DFT results

DFT-r2SCAN predicts that an O atom (bonded to 4 In; to 3 In without the defect; 2.73 Å from the defect) at an O vacancy holding two H (charge +2; as one H on metal and a hydroxyl; the missing O was bonded to 3 In; nearest metals In at 2.0 Å, In at 2.1 Å, In at 2.3 Å, Zn at 3.4 Å and In at 3.6 Å) in amorphous ternary oxide containing indium and zinc in a mole ratio of 5 to 1 (remark: not checked against measurements; a learned potential made the glass; without the cell's charged background, about 0.2 eV higher per unit of positive charge; with the core hole its sign may differ) has an initial-state O 1s core-level binding energy shift relative to the O average in the defect-free film of 0.60 eV and a change in the atom's initial-state O 1s binding energy on introducing the defect of 0.36 eV. B3LYP-D4/C-PCM with no outer waters predicts that the [Mo(C2H4NO2)(H2O)4]²⁺ complex in water (octahedral, quartet, ligand bound by 1 amine N and 1 carboxyl O; ligand, in any protonation state: glycinate) has a distance from the Mo center to the coordinated carboxyl oxygen of 2.052 Å, a Mo–N(amine) bond length of 2.182 Å, a shortest Mo–OH2 bond length of 2.146 Å and a longest Mo–O(H2O) bond of 2.179 Å. r2SCAN+rVV10 gives Pd_6 cluster on α-cristobalite SiO2(101) functionalized with F at 4.9 per nm² (lowest form found, unreacted with the surface) (remark: this method missed its lab check; this method wrongly makes the bulk metal magnetic) a formation energy per metal atom (reference: bulk metal) of 2.08 eV. HISS + one-dimensional multiphonon theory with HSE06 coupling gives Sc on Ga's site next to interstitial N in wurtzite GaN (P63mc) (net spin 1 μB at charge 0 and 0 μB at charge -1) (remark: other routes probably dominate; depends on where the coupling is taken; such values missed their lab check badly, and real capture can be far faster) a hole-capture cross section of the -1 charge state at 300 K, direct multiphonon process of 4.6e-23 cm². HSE06 on r2SCAN geometries predicts that an In atom (bonded to 5 O; 3.41 Å from the defect) at an O vacancy (charge 0; the missing O was bonded to 2 Ga and 1 Zn; nearest metals Ga at 1.3 Å, Zn at 1.9 Å, Ga at 2.7 Å, Zn at 2.8 Å and In at 3.4 Å) in amorphous 2:1:2 indium-gallium-zinc oxide (remark: such values missed their lab check, which had only other elements; a learned potential made the glass; includes a lasting rearrangement of the glass) has an indium-115 quadrupolar coupling C_Q of 133 MHz. optB88-vdW on rev-vdW-DF2 geometries predicts that an ordered monolayer of the phosphonic acid C12H27O3P (R-PO(OH)2 → RPO3H* + ½ H2, R = dodecyl) on bare Rh(111) substrate (4.6 molecules per nm², 2 per cell) (remark: this kind of calculation missed its lab check; such changes were mostly too negative; noisy by about 0.05 eV) has a change in work function after coating (Δφ) of -1.50 eV. optB88-vdW//rev-vdW-DF2 predicts that the reaction H2O* + O* → 2 OH* on Al/Co-terminated CoAl(110) precovered with 13.2 O per nm² (0.91 nm² cell) (remark: not checked against measurements; the surface itself rearranges; the layer rearranges into a higher form than its reference, and a lower one may exist; an adsorbed state may be short-lived; may include a further rebuilding of the surface) has a surface reaction energy ΔE, each adsorbate in its own cell of -2.37 eV. DFT-r2SCAN gives an O atom (bonded to 3 Ga; 2.64 Å from the defect) at interstitial H (charge -1; as H on metal; nearest metals Ga at 1.6 Å, Ga at 2.0 Å, Ga at 3.1 Å, Ga at 3.6 Å and Ga at 3.6 Å) in Ga2O3 (amorphous) (remark: such values missed their lab check; a learned potential made the glass; usually not the lowest form at this charge) a ¹⁷O quadrupole coupling constant (C_Q) of 6.13 MHz and a quadrupolar asymmetry of 0.53. DFT-r2SCAN predicts that W occupying one Mo lattice site in an a-Al2O3 stack with Mo(110) top and bottom electrodes and excess O at an areal density of 6.2 nm⁻² (in the electrode's outer plane at interface 1, at a site bonded to 6 Mo + 3 O, 8.9×10¹³ per cm²) (remark: one site in one model; not checked against measurements) has a formation energy at the electrode's Fermi level (against bcc W and bcc Mo) of 0.31 eV. RPBE//rev-vdW-DF2 predicts that the SiH4* → SiH3* + H* step on Si-terminated CoSi2(111) at an acetylacetonate (acac) precoverage of 3.4 nm⁻² (1.49 nm² cell, acac: acetylacetonate) (remark: the layer has a lower arrangement that the search missed; the surface itself rearranges; counts from the reactant's rearranged layer; the top may be too high, as its layer is in a higher form than the reactant's) has an energy of the activated complex relative to the reactant in the gas phase of 2.04 eV. DD-PBE0 on HSE06 geometries predicts that Ge substituting for Zr next to Sr substituting for Zr in monoclinic ZrO2 (P21/c) (charge -1, spin 1/2, about C1 symmetry, nucleus: Sr with 7 O at 2.29 to 2.57 Å, part of the defect, 4.45 Å from the atom with the most spin) (remark: this charge is never the stable one; the sign means little, as η is near 1) has a ⁸⁷Sr quadrupole coupling e²Qq/h of -84.5 MHz. B2GP-PLYP-D3(BJ)//ωB97X-D3(BJ) gives gaseous Cr(C6H6)⁻ (sextet, in loosely held pieces, anion of: (benzene)chromium) (remark: the quartet is spin-contaminated, so the true gap may differ much) a relative electronic energy of the quartet state (sextet = 0) of 0.83 eV.